rhombohedral Sr₂RuAgO₆ in R3, rhombohedral; optPBE-vdW; largest spin moment on one atom: 0.824 μB
CaCoF5 in C2/c; TM (remark: not the ground state); largest spin moment on one atom: 3.183 μB
orthorhombic MgZnV₂O₆ in Amm2, orthorhombic; TM; largest spin moment on one atom: 0.995 μB; energy of mixing from MgVO3 and ZnVO3 in the Cmcm structure: -0.428 meV/atom
tetragonal Rb₂MnBr₄ in I4/mmm, tetragonal; vdW-DF-C09; largest spin moment on one atom: 4.364 μB
Sr2FeAlO6 in P4/mmm, Ge substituting for Al, 1 in 4; HSE12s; largest spin moment on one atom: 3.563 μB
(112̄0) trigonal CoPbO₆At surface in P312, trigonal, 7.8 Å thick film; r2SCAN; largest spin moment on one atom: 1.085 μB
MoGaO3 in C2/c, (010) surface, 9.1 Å film; r²SCAN+rVV10 (remark: not the ground state); largest spin moment on one atom: 1.846 μB
Rb2AgCrCl6 in R-3; mTASK; largest spin moment on one atom: 3.310 μB
(110) tetragonal GdCrO₄ surface in I4₁/amd, tetragonal, 5.1 Å thick film; HSE06; largest spin moment on one atom: 6.922 μB
cubic Sr₃LaFe₄O₁₂ in Im3̄m, cubic, neutral O vacancy (VO), 40-atom host supercell; HSEsol; largest spin moment on one atom: 3.918 μB
CuAl2O4 in I41/amd; HSEsol; largest spin moment on one atom: 0.817 μB
(010) triclinic BaVSn₂F₈ surface in P1̄, triclinic, 11.0 Å thick film; vdW-DF2; largest spin moment on one atom: 2.652 μB
(100) orthorhombic NaCuF₃ surface in Pnma, orthorhombic, 8.3 Å thick film; HSE06; largest spin moment on one atom: 0.836 μB
RbTiSe₂, thin (001)-oriented layer, thickness ≈ 8 Å, indices referred to the ordered cell, Te substituted for the outermost Se; PBEsol; largest spin moment on one atom: 0.822 μB
orthorhombic CaMo₂O₄ in Imma, orthorhombic; r²SCAN+rVV10; largest spin moment on one atom: 1.646 μB
(001) triclinic Cd₂CuP₂O₈ surface in P1̄, triclinic, 19.5 Å thick film; PBEsol; largest spin moment on one atom: 0.625 μB